| formula | symmetry | system | functional | remark | anisotropic hyperfine constant b of ⁹³Nb (A∥ = a + 2b) [MHz] |
|---|---|---|---|---|---|
| wurtzite GaN | P63mc, #186 | Nb_Ga, charge +1, spin 1/2, about C1 symmetry, nucleus: Nb with 4 N at 1.98 to 2.05 Å, part of the defect and with the most spin | DD-PBE0 on HSE06 geometries | transition-metal guests' couplings missed their lab check; the orbital term is left out, and may be large | -91.0 |
| baddeleyite (ZrO2) | - | (Cl_O–Nb_Zr) defect complex, charge +1, spin 1/2, on the O site with 3 Zr at a mean 2.09 Å, about C1 symmetry, nucleus: Nb with 6 O at 2.03 to 2.20 Å and 1 Cl at 2.37 Å, part of the defect and with the most spin | DD-PBE0 on HSE06 geometries | transition-metal guests' couplings missed their lab check; the orbital term is left out, and may be large | -82.0 |
| monoclinic HfO2 | P21/c | Nb on Hf's site next to Sc on Hf's site, charge -1, spin 1/2, about C1 symmetry, nucleus: Nb with 7 O at 1.96 to 2.28 Å, part of the defect and with the most spin | DD-PBE0 on HSE06 geometries | transition-metal guests' couplings missed their lab check; the orbital term is left out, and may be large | 112 |